Computed values

Mg2Pt5ZnB2 (P4/mbm) by DFT-r2SCAN => unscreened Drude plasma frequency ħω_p 4.71 eV, smallest principal value of unscreened ħω_p 3.36 eV, ħω of the lowest plasmon 15.90 eV, −ε_1/ε_2 at 633 nm 0.15, solar-weighted absorptance of an optically thick sample 40 %, T_vis of a 10 nm film 25 %
PrNiSi2 (Cmcm) by DFT-r2SCAN (remark: metallic, and in good metals electrons carry most of the heat) => Pugh's ductility index (B/G) 1.65, longitudinal wave velocity 5.98 km s⁻¹, speed of sound (transverse waves) 3.46 km s⁻¹, average acoustic velocity 3.84 km s⁻¹, characteristic Debye temperature Θ 441 K, minimum lattice contribution to the thermal conductivity 1.1 W/m·K
TlAg2RhBr6 (R-3) by r²SCAN+rVV10 => effective mass of holes in the a–b plane 1.9 m_e, m*_h,∥c 2.6 m_e
LaAs3 (C2/m) by DFT-r2SCAN => centroid of the occupied As 4p PDOS (E_F = 0) -3.51 eV